Formula & Case & Functional & Remark & Activation energy from the adsorbed state [eV] & Transition-state energy relative to the separated reactants [eV] & Reverse activation energy from the adsorbed products [eV] & Overall energy barrier including desorption (largest rise from any state to a later one) [eV] \\
\hline
dimerized Si₀.₅Ge₀.₅(100)-2×1 with one H adsorbed at each end of every dimer & reaction Si-H* + TiCl4 → Si-TiCl3* + HCl (ligand exchange on a hydrogen-ended surface), 1.22 nm² cell & rev-vdW-DF2//r²SCAN+rVV10 & not checked against measurements; one random arrangement of the alloy & 1.47 & 1.13 & 0.25 & 1.47 \\